CoAs<sub>2</sub>O<sub>6</sub> (P-31m) by HSE06 => computed band gap 3.92 eV
Al<sub>4</sub>GaY<sub>2</sub>Si (Amm2), +1.5% isotropic strain within the (001) plane by r²SCAN+SOC => density of states within about 0.2 eV of the Fermi level 0.227 states/eV per atom
ilmenite-type ZnSiO3 (R-3), -1% biaxial strain in the (10-10) plane by PBEsol+D3 => mean electron effective mass 0.34 m_e
Nb (Fd-3m) by PBEsol => density of states within about 0.2 eV of the Fermi level 0.987 states/eV per atom, shear modulus (Hill average) 49.88 GPa, Young's modulus (Hill average) 137.2 GPa, elastic constant C11 253.1 GPa, elastic constant C12 147.8 GPa, elastic constant C44 48.10 GPa; vs observed: Nb (Im-3m): Young's modulus 105 GPa (293 K, isotropic aggregate); Nb (bcc, Im-3m): shear modulus 39 GPa
CsOsF6 (R-3m) by GW (G0W0 from r²SCAN) => computed band gap 5.60 eV
InAg<sub>3</sub>P<sub>2</sub>O<sub>8</sub> (C2/m), +3% isotropic strain within the (001) plane by HSE06 => mean electron effective mass 0.41 m_e
Li<sub>5</sub>NaS<sub>6</sub> (R32) by r²SCAN => density 1.934 g/cm³, mean distance to the nearest neighbour 2.364 Å, lattice constant a 7.028 Å, lattice constant c 15.06 Å, mean distance from the S site to its first shell of neighbours 2.148 Å
FeMoO4Cl (P4/nmm) by rVV10 => shear modulus (Hill average) 14.15 GPa, Young's modulus (Hill average) 37.71 GPa, largest spin moment on one atom 3.748 μB, Poisson's ratio (Hill average) 0.332